{"formula": "Co2Pt3Zn", "sg": "P4/mmm", "xc": "r2SCAN", "magnetic moment [μB per atom]": 0.83}
{"formula": "Ba2CaAl", "sg": "Imm2", "xc": "r2SCAN", "magnetic moment [μB per atom]": 0.01}
{"formula": "NiIr2O6", "sg": "P42/mnm", "xc": "r²SCAN+U", "magnetic moment [μB per atom]": 0.20}
{"formula": "MnTiV4O12", "sg": "C2", "xc": "r²SCAN+U", "magnetic moment [μB per atom]": 0.39}
{"formula": "SrAlPuO6", "sg": "P-31c", "xc": "r2SCAN", "magnetic moment [μB per atom]": 0.11}
{"formula": "Cs2ReI4Br2", "sg": "C2/m", "xc": "r²SCAN+rVV10", "magnetic moment [μB per atom]": 0.00}
{"formula": "La2NiScS5", "sg": "Cmc21", "xc": "r2SCAN", "magnetic moment [μB per atom]": 0.00}
{"formula": "PbGaPuO5", "sg": "C2/c", "xc": "r2SCAN", "magnetic moment [μB per atom]": 0.38}
{"formula": "Sr2BiRuO6", "sg": "P21/c", "xc": "r2SCAN", "magnetic moment [μB per atom]": 0.00}
{"formula": "CrFeCo2", "sg": "P4/mmm", "xc": "r2SCAN", "magnetic moment [μB per atom]": 0.46}
{"formula": "K3Re2NCl10", "sg": "I4/mmm", "xc": "r²SCAN+rVV10", "magnetic moment [μB per atom]": 0.00}
{"formula": "VMn3Pd12", "sg": "P4/mmm", "xc": "r2SCAN", "magnetic moment [μB per atom]": 0.83}
{"formula": "FeNi2Pt6", "sg": "P42/mnm", "xc": "r2SCAN", "magnetic moment [μB per atom]": 0.79}
{"formula": "RbMoH2Cl8", "sg": "P-1", "xc": "r²SCAN+U+rVV10", "magnetic moment [μB per atom]": 0.08}
{"formula": "LiSrLa3FeO8", "sg": "Amm2", "xc": "r²SCAN+U", "magnetic moment [μB per atom]": 0.00}
{"formula": "Ni15CuZn4", "sg": "P4/mmm", "xc": "r2SCAN", "magnetic moment [μB per atom]": 0.37}